Computed values

| Crystal | Space group | Case | Method | Result |
|---|---|---|---|---|
| KIr2O3(OH) | R-3m | - | r2SCAN | mass density 7.61 g/cm^3; cohesive energy per atom 4.47 eV/atom |
| Ge3Sb2O9 | P63/m | - | r2SCAN | shear modulus G 27 GPa; Young's modulus E 65 GPa |
| Mg4MnTaN6 | C2 | (10-1) surface, slab: large | r2SCAN | r²SCAN adsorption energy of Cl -0.56 eV |
| Mo2O5 | Pmmn | - | r2SCAN+U | atomic volume 14 Å³/atom |